Calculated properties

* unsupported c-HfO2(111) film (P-43m, 5 cation layers), HF coverage of 1 per 44 Å² on each side: r2SCAN+rVV10 (remark: not checked against measurements; the film left that phase as it relaxed, and what it became depends on the search; the bare film was held to its symmetry) energy change from the bare film (per HF taken up, negative if favorable) -2.570 eV